Rh4CoGa5 (P4/mmm), (110) surface, 6.3 Å film / hybrid DFT (HSE06) (remark: doubtful) / largest spin moment on one atom 1.794 μB
NbS2 (P-6m2, no. 187), 2D form, 3-layer stack / HSE06+D3(BJ) / work function 6.36 eV